First-principles data

Crystal; Symmetry; Theory; Remark; Result
monoclinic AgBSeS; Cc, no. 9; HSE06; -; "HSE06 lattice thermal conductivity in the a direction at 300 K from the phonon BTE 1.71 W m⁻¹ K⁻¹; bb component of the lattice thermal conductivity tensor at 300 K (BTE with HSE06 force constants) 1.37 W m⁻¹ K⁻¹; lattice part of the thermal conductivity parallel to c at 300 K (Boltzmann transport theory, HSE06 hybrid DFT) 1.51 W m⁻¹ K⁻¹; mean free path above which phonons carry half of the heat at 300 K (Boltzmann transport, HSE06) 7.1 nm; average lattice thermal conductivity without isotope scattering at 300 K from the Boltzmann transport equation using HSE06 1.52 W m⁻¹ K⁻¹; HSE06-BTE ratio of four-phonon to total scattering for heat-conducting modes at T = 300 K 20.7 %"
chalcopyrite CdSiAs2; I-42d, no. 122; HSE06; -; "HSE06 lattice thermal conductivity in the a direction at 300 K from the phonon BTE 8.74 W m⁻¹ K⁻¹; bb component of the lattice thermal conductivity tensor at 300 K (BTE with HSE06 force constants) 8.74 W m⁻¹ K⁻¹; lattice part of the thermal conductivity parallel to c at 300 K (Boltzmann transport theory, HSE06 hybrid DFT) 7.84 W m⁻¹ K⁻¹; mean free path above which phonons carry half of the heat at 300 K (Boltzmann transport, HSE06) 272.2 nm; average lattice thermal conductivity without isotope scattering at 300 K from the Boltzmann transport equation using HSE06 8.56 W m⁻¹ K⁻¹; HSE06-BTE ratio of four-phonon to total scattering for heat-conducting modes at T = 300 K 13.0 %"
ZrGeO4; I41/a; HSE06; -; "HSE06 lattice thermal conductivity in the a direction at 300 K from the phonon BTE 14.99 W m⁻¹ K⁻¹; bb component of the lattice thermal conductivity tensor at 300 K (BTE with HSE06 force constants) 14.99 W m⁻¹ K⁻¹; lattice part of the thermal conductivity parallel to c at 300 K (Boltzmann transport theory, HSE06 hybrid DFT) 9.23 W m⁻¹ K⁻¹; mean free path above which phonons carry half of the heat at 300 K (Boltzmann transport, HSE06) 32.7 nm; average lattice thermal conductivity without isotope scattering at 300 K from the Boltzmann transport equation using HSE06 13.36 W m⁻¹ K⁻¹; HSE06-BTE ratio of four-phonon to total scattering for heat-conducting modes at T = 300 K 2.1 %"
Ca2ScNbO6; P21/c; HSE06; -; "HSE06 lattice thermal conductivity in the a direction at 300 K from the phonon BTE 4.87 W m⁻¹ K⁻¹; bb component of the lattice thermal conductivity tensor at 300 K (BTE with HSE06 force constants) 4.62 W m⁻¹ K⁻¹; lattice part of the thermal conductivity parallel to c at 300 K (Boltzmann transport theory, HSE06 hybrid DFT) 5.01 W m⁻¹ K⁻¹; mean free path above which phonons carry half of the heat at 300 K (Boltzmann transport, HSE06) 26.1 nm; average lattice thermal conductivity without isotope scattering at 300 K from the Boltzmann transport equation using HSE06 4.86 W m⁻¹ K⁻¹; HSE06-BTE ratio of four-phonon to total scattering for heat-conducting modes at T = 300 K 10.5 %"
rhombohedral lanthanum tungsten oxide (La6WO12); R-3, no. 148; HSE06; -; "HSE06 lattice thermal conductivity in the a direction at 300 K from the phonon BTE 2.82 W m⁻¹ K⁻¹; bb component of the lattice thermal conductivity tensor at 300 K (BTE with HSE06 force constants) 2.82 W m⁻¹ K⁻¹; lattice part of the thermal conductivity parallel to c at 300 K (Boltzmann transport theory, HSE06 hybrid DFT) 3.35 W m⁻¹ K⁻¹; mean free path above which phonons carry half of the heat at 300 K (Boltzmann transport, HSE06) 24.1 nm; average lattice thermal conductivity without isotope scattering at 300 K from the Boltzmann transport equation using HSE06 3.00 W m⁻¹ K⁻¹; HSE06-BTE ratio of four-phonon to total scattering for heat-conducting modes at T = 300 K 6.8 %"
orthorhombic ordered Sc0.5In0.5N; Pmc21, no. 26; HSE06; -; "HSE06 lattice thermal conductivity in the a direction at 300 K from the phonon BTE 59.29 W m⁻¹ K⁻¹; bb component of the lattice thermal conductivity tensor at 300 K (BTE with HSE06 force constants) 39.36 W m⁻¹ K⁻¹; lattice part of the thermal conductivity parallel to c at 300 K (Boltzmann transport theory, HSE06 hybrid DFT) 44.70 W m⁻¹ K⁻¹; mean free path above which phonons carry half of the heat at 300 K (Boltzmann transport, HSE06) 185.7 nm; average lattice thermal conductivity without isotope scattering at 300 K from the Boltzmann transport equation using HSE06 47.98 W m⁻¹ K⁻¹; HSE06-BTE ratio of four-phonon to total scattering for heat-conducting modes at T = 300 K 3.6 %"
monoclinic BiAl(BO3)2; C2, no. 5; HSE06; -; "HSE06 lattice thermal conductivity in the a direction at 300 K from the phonon BTE 3.35 W m⁻¹ K⁻¹; bb component of the lattice thermal conductivity tensor at 300 K (BTE with HSE06 force constants) 1.40 W m⁻¹ K⁻¹; lattice part of the thermal conductivity parallel to c at 300 K (Boltzmann transport theory, HSE06 hybrid DFT) 2.46 W m⁻¹ K⁻¹; mean free path above which phonons carry half of the heat at 300 K (Boltzmann transport, HSE06) 14.2 nm; average lattice thermal conductivity without isotope scattering at 300 K from the Boltzmann transport equation using HSE06 2.18 W m⁻¹ K⁻¹; HSE06-BTE ratio of four-phonon to total scattering for heat-conducting modes at T = 300 K 34.1 %"
HfSnO4; Cmmm; HSE06; -; "HSE06 lattice thermal conductivity in the a direction at 300 K from the phonon BTE 28.11 W m⁻¹ K⁻¹; bb component of the lattice thermal conductivity tensor at 300 K (BTE with HSE06 force constants) 25.55 W m⁻¹ K⁻¹; lattice part of the thermal conductivity parallel to c at 300 K (Boltzmann transport theory, HSE06 hybrid DFT) 47.93 W m⁻¹ K⁻¹; mean free path above which phonons carry half of the heat at 300 K (Boltzmann transport, HSE06) 78.1 nm; average lattice thermal conductivity without isotope scattering at 300 K from the Boltzmann transport equation using HSE06 34.50 W m⁻¹ K⁻¹; HSE06-BTE ratio of four-phonon to total scattering for heat-conducting modes at T = 300 K 3.4 %"
orthorhombic yttrium gold telluride (Y2AuTe); Cmcm, no. 63; HSE06; "without scattering by electrons; metallic, and in good metals electrons carry most of the heat; the lattice part leaves out scattering by electrons, so may be too high"; "HSE06 lattice thermal conductivity in the a direction at 300 K from the phonon BTE 4.53 W m⁻¹ K⁻¹; bb component of the lattice thermal conductivity tensor at 300 K (BTE with HSE06 force constants) 1.79 W m⁻¹ K⁻¹; lattice part of the thermal conductivity parallel to c at 300 K (Boltzmann transport theory, HSE06 hybrid DFT) 5.82 W m⁻¹ K⁻¹; average lattice thermal conductivity without isotope scattering at 300 K from the Boltzmann transport equation using HSE06 4.09 W m⁻¹ K⁻¹; lattice contribution to the thermal conductivity at 300 K, maximum over all directions (Boltzmann transport, HSE06) 5.82 W m⁻¹ K⁻¹"
monoclinic Ti2O(PO4)2; C2/m, no. 12; HSE06; -; "HSE06 lattice thermal conductivity in the a direction at 300 K from the phonon BTE 3.76 W m⁻¹ K⁻¹; bb component of the lattice thermal conductivity tensor at 300 K (BTE with HSE06 force constants) 7.76 W m⁻¹ K⁻¹; lattice part of the thermal conductivity parallel to c at 300 K (Boltzmann transport theory, HSE06 hybrid DFT) 3.18 W m⁻¹ K⁻¹; mean free path above which phonons carry half of the heat at 300 K (Boltzmann transport, HSE06) 13.4 nm; average lattice thermal conductivity without isotope scattering at 300 K from the Boltzmann transport equation using HSE06 4.82 W m⁻¹ K⁻¹; HSE06-BTE ratio of four-phonon to total scattering for heat-conducting modes at T = 300 K 20.1 %"
tetragonal ZnGa2GeN4; I-42m, no. 121; HSE06; -; "HSE06 lattice thermal conductivity in the a direction at 300 K from the phonon BTE 86.50 W m⁻¹ K⁻¹; bb component of the lattice thermal conductivity tensor at 300 K (BTE with HSE06 force constants) 86.50 W m⁻¹ K⁻¹; lattice part of the thermal conductivity parallel to c at 300 K (Boltzmann transport theory, HSE06 hybrid DFT) 89.94 W m⁻¹ K⁻¹; mean free path above which phonons carry half of the heat at 300 K (Boltzmann transport, HSE06) 330.8 nm; average lattice thermal conductivity without isotope scattering at 300 K from the Boltzmann transport equation using HSE06 97.55 W m⁻¹ K⁻¹; HSE06-BTE ratio of four-phonon to total scattering for heat-conducting modes at T = 300 K 3.1 %"
CaGeO3 wollastonite; -; HSE06; -; "HSE06 lattice thermal conductivity in the a direction at 300 K from the phonon BTE 2.92 W m⁻¹ K⁻¹; bb component of the lattice thermal conductivity tensor at 300 K (BTE with HSE06 force constants) 2.99 W m⁻¹ K⁻¹; lattice part of the thermal conductivity parallel to c at 300 K (Boltzmann transport theory, HSE06 hybrid DFT) 2.48 W m⁻¹ K⁻¹; mean free path above which phonons carry half of the heat at 300 K (Boltzmann transport, HSE06) 38.7 nm; average lattice thermal conductivity without isotope scattering at 300 K from the Boltzmann transport equation using HSE06 2.81 W m⁻¹ K⁻¹; HSE06-BTE ratio of four-phonon to total scattering for heat-conducting modes at T = 300 K 13.7 %"